First-principles data

formula & symmetry & case & functional & remark & highest phonon wavenumber at q = 0 (without LO–TO splitting) [cm-1] \\
\hline
tetragonal VWTa2 & P4/mmm, tetragonal & - & DFT (PBEsol) & without LO-TO splitting & 258 \\
tetragonal Hf4AlN4 & I4/m, tetragonal & - & r2SCAN meta-GGA & without LO-TO splitting & 551 \\
InGa5B2Sb8 & R3m & - & r2SCAN meta-GGA & without LO-TO splitting & 548 \\
rhombohedral Zr2FeLiO6 & R3, rhombohedral & - & r2SCAN meta-GGA & without LO-TO splitting & 699 \\
rhombohedral Mg2Mn3STe4 & R3m, rhombohedral & - & DFT (PBEsol) & not the ground state; without LO-TO splitting & 349 \\
monoclinic W2GeSi3 & C2, monoclinic & - & DFT (PBEsol) & without LO-TO splitting & 373 \\
monoclinic BiY2SbTe6 & Pm, monoclinic & - & SevenNet-0 (machine-learned potential) & without LO-TO splitting & 140 \\
cubic Ir2CuRu & Fm-3m, cubic & - & DFT-LDA & doubtful; without LO-TO splitting & 202 \\
rhombohedral NbSc2LiO6 & R3, rhombohedral & +3% biaxial strain in the (0001) plane & HSE06 hybrid DFT & without LO-TO splitting & 727 \\
cubic SnCuPdLu & F-43m, cubic & - & HSE12s & without LO-TO splitting & 141 \\
orthorhombic MgRh2Ca2 & Immm, orthorhombic & - & PET-OMAD-S (machine-learned potential) & without LO-TO splitting & 305 \\
monoclinic SnHgLi2SeTe3 & Cm, monoclinic & +2.4% uniaxial strain along [010], other dimensions held & PET-OMat-S (machine-learned potential) & without LO-TO splitting & 322 \\
cubic AsCu3 & Pm-3m, cubic & at 3 GPa & HSE06 hybrid DFT & without LO-TO splitting & 202 \\
trigonal Mo3TiC2Sn2 & P3m1, trigonal & - & PET-OMAD-S (machine-learned potential) & without LO-TO splitting & 644 \\
orthorhombic InGaLu3N5 & Imm2, orthorhombic & - & PET-OMat-S+D3(BJ) (machine-learned potential) & without LO-TO splitting & 623 \\
K2SrSnTe4 & I-42m & +1.5% uniaxial strain along [100] & DFT (PBEsol) & without LO-TO splitting & 174 \\
WRh2Cu & I4/mmm & - & MACE-MPA-0 (machine-learned potential) & without LO-TO splitting & 214 \\
rhombohedral GaOF & R3m, rhombohedral & at 6 GPa & HSE06+D3 & without LO-TO splitting & 601 \\
trigonal Cd7MgS8 & P3m1, trigonal & - & r2SCAN meta-GGA & without LO-TO splitting & 334 \\
tetragonal CdAuBaGe2 & I-4m2, tetragonal & - & PET-OMat-S (machine-learned potential) & without LO-TO splitting & 193 \\
CaCoF6 & R-3m & on the lattice of BaCoF6 & DFT (PBEsol) & doubtful; without LO-TO splitting & 575 \\
rhombohedral La2AsTe & R-3m, rhombohedral & - & DFT-LDA & without LO-TO splitting & 182 \\
hexagonal magnesium nitride & P63/mmc, hexagonal & -0.75% biaxial strain in the (0001) plane & SG4 & without LO-TO splitting & 657 \\
trigonal Hf2Se3Te & P3m1, trigonal & -2.25% uniaxial strain along [1-100] & rVV10 & without LO-TO splitting & 213 \\